- BaMgPt6O8 (Pm-3): PBE ρ_calc 11.92 g/cc, average nearest-neighbor distance 2.146 Å, a 5.881 Å, average of the 8 shortest interatomic distances from the Ba site 2.773 Å